{"compound": "trigonal Mg₃SSe₂", "space_group": "#156", "system": "(112̄0) facet, 4.2 Å thick layer", "method": "PBE", "ionization potential (IP) [eV]": 6.44}